Computed values

We ran HSE on monoclinic SnPb₅SeS₅ in Pm and found that its theoretical band-gap energy is 0.8 eV. We ran HSE on a neutral vacancy on the Se sublattice (site 4 of 5) in orthorhombic Cd₅ZnSe₅Te in Pmm2 (24-atom supercell) and found that its theoretical largest energy gap near the Fermi level is 1.501 eV and its theoretical HOMO-LUMO gap is 1.501 eV. When a (010)-oriented monoclinic CuSnSbSe₃ surface in P2₁/m (film 6.0 angstroms in thickness) is calculated with GGA-PBEsol, the CBM depth below vacuum is 4.2 eV. We ran rev-vdW-DF2 on monoclinic PtPd₃Te₈ in C2/m and found that its V/N is 25 Å³/atom.